Computed values

## C [Fd-3m], Sb on C's site, charge 0, spin 1/2, about C3v symmetry, nucleus: C with 4 C at 1.53 to 1.55 Å, 4.39 Å from the atom with the most spin, mean of 3 alike
PBEsol on HSE06 geometries results
remark: the cell is far too small for this state
isotropic ¹³C hyperfine coupling constant: 39.4 MHz
dipolar part of the ¹³C hyperfine interaction, (A∥ − A_iso)/2: 0.40 MHz
Voronoi spin population of the atom: 0.009 electrons

## reaction Ir(C2H4)2(acac)* → Ir(CH3C(O)CC(CH3)O)(C2H4)2* + H* on Ir(111) precovered with 11.2 Al per nm², 1.61 nm² cell, acac: acetylacetonate
harmonic transition-state theory on RPBE//rev-vdW-DF2 results
remark: the surface itself rearranges; an adsorbed state may be short-lived; the barrier may be too high, as the path starts above the reactants' lowest state; the search may have missed a lower arrangement of the layer; may be too fast, as any rise to the separated fragments isn't counted
log10 of the forward rate coefficient in s⁻¹ at 200 °C: -4.5
log10 of the forward rate coefficient in s⁻¹ at 300 °C: -1.2
log10 of the forward rate coefficient in s⁻¹ at 400 °C: 1.2

## monoclinic BiSbTe3 [P2/m], substitutional Ag on the Sb site (Ag_{Sb}), ordered alloy
DD-RSH-CAM results
remark: a further charge may be stable; this method missed its lab check
most positive stable charge state: 0.00 e
lowest value of q among the stable charge states: -2 e

## the reactant complex of the gas-phase ligand exchange SnHCl + AlH3 → SnH2 + AlH2Cl, singlet
ωB97X-D3(BJ) results
r(Sn–Cl) of the scissile bond: 2.36 Å
Mayer bond order (MBO) of the Sn–Cl bond cleaved during the reaction: 0.96
r(Al–H) of the scissile bond: 1.74 Å
Mayer bond order (MBO) of the Al–H bond cleaved during the reaction: 0.50
d(Sn–H) for the bond formed by the reaction: 1.98 Å
Mayer bond order (MBO) of the Sn–H bond created during the reaction: 0.44

## ZnEt2 adsorbed on amorphous Si3N4 with 4.3 F and 4.3 NH per nm², non-dissociative adsorption, θ = 0.86 nm⁻²
rev-vdW-DF2//r²SCAN+rVV10 results
remark: not checked against measurements; one small patch, and a learned potential made the glass; the surface is metastable, as it has a lower form
adsorption energy E_ads (negative = exothermic): -0.61 eV

## outward H diffusion at Rh(100), 10.4 hydrogen adatoms per square nanometer (6 per cell), all left on the surface but the most weakly bound, which reaches its best buried site no deeper than 2.15 Å from its best site 2.15 to 4.3 Å down
rev-vdW-DF2 results
remark: not checked against measurements; the saddle leads to a state with another adatom moved
overall energy barrier without zero-point correction: 0.45 eV
shift in activation energy due to zero-point vibrations: 0.08 eV
attempt frequency ν0 (T = 300 °C): 6.1e+12 s⁻¹

## magnesium aluminium oxide spinel, Ru interstitial defect (Ru_{i})
r²SCAN with HSE06 band edges results
remark: a lower state may be missing; an unsure finite-size correction; such peaks were too low in GaN
Eem (radiative e⁻ capture, initial charge +3): 3.58 eV

## baddeleyite (zirconium(IV) oxide), substitutional Zn on the Zr site (Zn_{Zr}), charge -1, spin 1/2, about C1 symmetry, nucleus: Zr with 7 O at 2.06 to 2.28 Å, 2.13 Å from the atom with the most spin
r²SCAN on HSE06 geometries results
remark: this charge is never the stable one; the isotropic part is numerically unsure by about 3 MHz; the isotropic part lacks core polarization; in a test radical the isotropic part was over 25% off the all-electron value
isotropic ⁹¹Zr HFCC: 10.1 MHz